| Compound | System | Theory | Remark | O 1s binding energy shift without final-state effects, relative to the O average in the defect-free film [eV] | Initial-state oxygen 1s core-electron binding energy minus that of the same atom without the defect [eV] |
|---|---|---|---|---|---|
| amorphous InGaZnO4 (cooled at 270 K/ps) | O atom (of a hydroxyl; neighbours Zn at 2.04 Å (which has 5 O), In at 2.22 Å (6 O); H at 0.972 Å; 0.97 Å from the defect) at interstitial H (charge +1; as a hydroxyl; nearest metals Zn at 2.5 Å, Ga at 2.6 Å, In at 2.6 Å, Zn at 2.9 Å and In at 3.1 Å) | r2SCAN meta-GGA | not checked against measurements; a learned potential made the glass; without the cell's charged background, about 0.2 eV higher per unit of positive charge; with the core hole its sign may differ | 0.22 | 0.50 |